Calculated properties

Crystal; Case; Method; Remark; Core-level Mo 3d5/2 binding energy (from the Fermi level, calibrated to one measured line) [eV]; Core-level Mo 3d5/2 binding-energy shift (relative to the substrate's own line) [eV]; Initial-state part of the Mo 3d5/2 shift (relative to the substrate's own line) [eV]; Final-state (screening) part of the Mo 3d5/2 shift (relative to the substrate's own line) [eV]
Mo(110) with half a monolayer of O adsorbed at three-fold hollows in a (2×1) pattern; "surface Mo atom (bonded to 2 O and 10 Mo, and to O of the adsorbate; 1.1 Å below the adsorbate-free surface's top heavy atom) beside reacted dicobalt hexacarbonyl tert-butylacetylene (rearranged), coverage 0.55 × 10¹⁴ cm⁻²"; r2SCAN ΔSCF on r2SCAN+rVV10 geometries; "its lab check passed, but had no case like this; other products may be lower"; 228.41; 0.51; 0.60; -0.09